First-principles data

Formula & Symmetry & Case & Method & Remark & Result \\
\hline
stannite-type ZnCu2SiTe4 & - & Au(Zn) defect, 1 in 4 & r2SCAN meta-GGA & - & lattice constant a 5.980 Å; lattice constant c 11.92 Å; mean distance from the doped site to its 4 nearest neighbours 2.711 Å; change in volume per atom 0.222 % \\
tetragonal BiIn2LiS2 & I-4m2 & - & r2SCAN meta-GGA & - & lattice constant a 4.366 Å; lattice constant c 17.19 Å; density 5.166 g/cm³; mean distance to the nearest neighbour 2.558 Å; mean distance from S to its 4 nearest neighbours 2.512 Å \\
ScZrCoZn & F-43m & Hf substituting for Sc, 1 in 8 & r2SCAN meta-GGA & - & lattice constant a 6.522 Å; change in volume per atom 2.989 % \\
Heusler AlCo2Ta & - & Ir(Co) defect, 1 in 16 & r2SCAN meta-GGA & - & lattice constant a 5.948 Å; mean distance from the doped site to its 8 nearest neighbours 2.626 Å; change in volume per atom 1.349 % \\
tetragonal BiZnCoLa2 & P4/mmm & Mg(Zn) defect, 1 in 6 & GGA-PBEsol & - & lattice constant a 5.167 Å; lattice constant c 4.705 Å; mean distance from the doped site to its 2 nearest neighbours 2.473 Å; change in volume per atom 0.585 % \\
SrMg3La2 & P4/mmm & - & r2SCAN meta-GGA & - & lattice constant a 4.044 Å; lattice constant c 12.19 Å; density 3.651 g/cm³; mean distance to the nearest neighbour 3.477 Å; shortest distance between two atoms 3.432 Å \\
monoclinic Zn5MgO6 & Pm & - & r2SCAN meta-GGA & - & lattice constant a 5.569 Å; lattice constant b 3.226 Å; lattice constant c 7.882 Å \\
trigonal Sn2In3RhSr3 & P31m & - & r2SCAN meta-GGA & - & lattice constant a 7.776 Å; lattice constant c 4.752 Å \\
MoCo2Al & P4/mmm & - & r2SCAN meta-GGA & - & lattice constant a 2.698 Å; lattice constant c 6.563 Å \\
tetragonal Cu5Mo & P4/mmm & - & r2SCAN meta-GGA & - & lattice constant a 2.557 Å; lattice constant c 11.17 Å; density 9.404 g/cm³; mean distance to the nearest neighbour 2.533 Å; shortest distance between two atoms 2.523 Å \\
Ag2HgSnS2Te2 & Fmm2 & Au substituting for Ag, 1 in 8 & r2SCAN meta-GGA & doubtful: the cells may differ in a second way, such as a distortion that only some of them made, so their differences needn't come from the stated change & lattice constant a 8.787 Å; lattice constant c 12.20 Å; change in volume per atom 1.343 % \\
B20 cobalt monosilicide & P2_13 & Ti(Co) defect, 1 in 16 & r2SCAN meta-GGA & - & lattice constant a 4.428 Å; mean distance from the doped site to its 13 nearest neighbours 2.590 Å; change in volume per atom 3.095 % \\
triclinic KH4MnO2Cl3 & P-1 & - & GGA-PBEsol & - & lattice constant a 6.295 Å; lattice constant b 6.898 Å; lattice constant c 9.159 Å \\
CaIrO3-type magnesium metagermanate & - & In(Ge) defect, 25% In & r2SCAN meta-GGA & - & lattice constant a 2.917 Å; lattice constant b 9.644 Å; lattice constant c 7.091 Å; mean distance from the doped site to its 6 nearest neighbours 2.138 Å; change in volume per atom 9.442 % \\
L12 TiPt3 & Pm-3m & La substituting for Ti, 1 in 8 & r2SCAN meta-GGA & - & lattice constant a 3.959 Å; mean distance from the doped site to its 12 nearest neighbours 2.917 Å; change in volume per atom 2.957 % \\
corundum (alumina) & - & Cu(Al) defect, 1 in 16 & HSE06 hybrid DFT & - & lattice constant a 4.766 Å; lattice constant c 13.01 Å; mean distance from the doped site to its 6 nearest neighbours 1.966 Å; change in volume per atom 0.691 % \\